[GGA-PBEsol] ZnAlSbSe in R3m: wavenumber of the lowest-lying optical phonon at the Brillouin zone centre (negative if imaginary) = 46.05 1/cm
[MACE-MPA-0 (machine-learned potential)] TlNaZn3O4 in Cm: wavenumber of the lowest-lying optical phonon at the Brillouin zone centre (negative if imaginary) = 42.47 1/cm